Task: estimate the r²SCAN result for ScMgCsF$_{6}$ (Imma).
Answer: mean atomic volume 16.4 Å³ per atom

Q: What does r²SCAN give for La2CuPtO6 (C2/m)?
A: The mean atomic volume is 12.6 Å³ per atom.